Computed values

In experiments on Ta (bcc, Im-3m), the mean surface energy is 2.8 J/m². At the r²SCAN level, the body-centered cubic Ta(100) surface shows a surface energy of 2.67 J m-2. According to r²SCAN, the Zr₄CuAl(213̄0) surface (P6̄m2, no. 187) has a surface energy of 1.79 J m-2. At the r²SCAN level, the (001) surface of Ca(N3)2 (Fddd) shows a surface energy of 0.33 J m-2. According to r²SCAN, the (110) surface of Ag2HgSiSe2S2 (C2) has a surface energy of 0.30 J m-2. At the r²SCAN+rVV10 level, the (11-2) surface of KSbS2 (C2/c) shows a surface energy of 0.33 J m-2. According to r²SCAN+rVV10, the (001) surface of Ba6BiP3 (Pmn21) has a surface energy of 0.60 J m-2. At the r²SCAN+rVV10 level, the hexagonal ZnTiO₃(0001) surface shows a surface energy of 0.95 J m-2. According to r²SCAN, the ZnPt₃O₆(111) surface (Cmmm, no. 65) (remark: may be polar) has a surface energy of 1.86 J m-2. According to r²SCAN, the (103) surface of Zr4Zn2O (P4/mmm) has a surface energy of 1.73 J m-2. At the r²SCAN level, the (10-1) surface of Sr2AuTaO6 (P21/m) shows a surface energy of 1.17 J m-2. According to r²SCAN, the SrRhCd(010) surface (P2₁/c, no. 14) has a surface energy of 0.83 J m-2. According to r²SCAN+rVV10, the Fe₃Co₇(001) surface (P4/mmm, no. 123) has a surface energy of 3.06 J m-2. At the r²SCAN+rVV10 level, the Y₂TeS(011̄2) surface (R3m, no. 160) shows a surface energy of 1.04 J m-2. At the r²SCAN+rVV10 level, the (110) surface of BiIn3Te2 (I4/mmm) shows a surface energy of 0.40 J m-2. According to r²SCAN, the Cd₂BeTe₃(100) surface (Cmc2₁, no. 36) has a surface energy of 0.27 J m-2. According to r²SCAN, the TbGa₃(0001) surface (P6₃/mmc, no. 194) has a surface energy of 1.19 J m-2. At the r²SCAN+rVV10 level, the Sc₄O(041) surface (Cmce, no. 64) shows a surface energy of 1.39 J m-2. At the r²SCAN level, the (0001) surface of C6N16 (P63/m) shows a surface energy of 0.05 J m-2. According to r²SCAN, the BaAu₃Cd₂(111) surface (Pnma, no. 62) has a surface energy of 0.70 J m-2. At the r²SCAN level, the Fe₂₁Al₂B₆(111) surface (Fm3̄m, no. 225) shows a surface energy of 2.37 J m-2. At the r²SCAN+rVV10 level, the cubic Rb₃Bi(100) surface shows a surface energy of 0.35 J m-2. According to r²SCAN, the MgGa₂SiN₄(112) surface (I4̄2m, no. 121) (remark: may be polar) has a surface energy of 2.77 J m-2. According to r²SCAN, the PbTi₃O₇(101) surface (P2₁/m, no. 11) has a surface energy of 0.72 J m-2. At the r²SCAN level, the (11-20) surface of LuMn3B2 (P6/mmm) shows a surface energy of 2.26 J m-2.